1. reactant complex of the gas-phase reaction Zr(N(CH3)2)4 + HOSiH2OSiH2OH → Zr(OSiH2OSiH2OH)(N(CH3)2)3 + HN(CH3)2, singlet; second reactant: a molecular model of a pair of neighbouring silanols; surface modeled: silica: ωB97X-D3(BJ) Mayer bond order for the additional inter-reactant N-Si bond 0.73, net Hirshfeld charge on the first reactant moiety 0.14 e